Lu4Hf3O12 in P-1, temperature: 300 | Boltzmann equation in PET-MAD, on a structure that the potential relaxed and DFT didn't | mean lattice thermal conductivity κL at room temperature (BTE, machine learning potential) 3.60 W/m·K | lattice thermal conductivity (LTC) along the highest-LTC direction, MLFF-based BTE, 300 K 4.19 W/m·K | lowest directional lattice thermal conductivity at room temperature from the Boltzmann transport equation with a machine-learning interatomic potential 3.16 W/m·K | lattice thermal conductivity anisotropy ratio κ_max/κ_min at room temperature (BTE, machine-learned potential) 1.33 | mean phonon thermal conductivity κph at room temperature for isotopically pure material (Boltzmann transport, machine-learned force field) 3.60 W/m·K | average phonon linewidth-to-frequency ratio at room temperature from the Boltzmann transport equation with a machine-learned interatomic potential 2.50 %
bismuth metasilicate in No. 36 | r2SCAN+rVV10 | volume per atom 13.7 Å3/atom
L10 MnIr in P4/mmm | DFT (r2SCAN) | total magnetic moment per atom 0.00 Bohr magnetons per atom
DyTiSbO6 in No. 33 | hybrid DFT (HSE06) (remark: 4f levels left out) | computed direct gap Eg^dir 4.52 eV | computed band gap in the presence of spin-orbit coupling 4.44 eV